Calculated properties

Compound; Symmetry; System; Method; Remark; Result
cubic cobalt disilicide; Fm-3m; Mo in an interstitial position; RPBE; not checked against measurements; "relative formation energy of Mo (most stable site = 0) under extreme Co-rich conditions, at which a native defect forms at no energy cost 0.00 eV; relative formation energy of Mo (most stable site = 0) under extreme Si-rich conditions, at which a native defect forms at no energy cost 0.00 eV; formation energy above that of the most favorable Mo site, for chemical potentials at the middle of their allowed range 0.00 eV"
cubic cobalt monosilicide; P213; Mo atom occupying a Co lattice site; DFT-PBEsol; not checked against measurements; "relative formation energy of Mo (most stable site = 0) under extreme Co-rich conditions, at which a native defect forms at no energy cost 1.93 eV; relative formation energy of Mo (most stable site = 0) under extreme Si-rich conditions, at which a native defect forms at no energy cost 0.00 eV; formation energy above that of the most favorable Mo site, for chemical potentials at the middle of their allowed range 0.00 eV"
orthorhombic nickel monosilicide; Pnma; Mo atom occupying a Ni lattice site; DFT-PBEsol; not checked against measurements; "relative formation energy of Mo (most stable site = 0) under extreme Ni-rich conditions, at which a native defect forms at no energy cost 0.00 eV; relative formation energy of Mo (most stable site = 0) under extreme Si-rich conditions, at which a native defect forms at no energy cost 0.00 eV; formation energy above that of the most favorable Mo site, for chemical potentials at the middle of their allowed range 0.00 eV"
orthorhombic titanium disilicide; Fddd; Mo atom occupying a Si lattice site, axes labelled so that c > b > a; RPBE; not checked against measurements; "relative formation energy of Mo (most stable site = 0) under extreme Ti-rich conditions, at which a native defect forms at no energy cost 0.64 eV; relative formation energy of Mo (most stable site = 0) under extreme Si-rich conditions, at which a native defect forms at no energy cost 5.69 eV; formation energy above that of the most favorable Mo site, for chemical potentials at the middle of their allowed range 3.17 eV"
cubic nickel monoaluminide; Pm-3m; Mo atom occupying an Al lattice site; RPBE; not checked against measurements; "relative formation energy of Mo (most stable site = 0) under extreme Ni-rich conditions, at which a native defect forms at no energy cost 0.00 eV; relative formation energy of Mo (most stable site = 0) under extreme Al-rich conditions, at which a native defect forms at no energy cost 1.22 eV; formation energy above that of the most favorable Mo site, for chemical potentials at the middle of their allowed range 0.32 eV"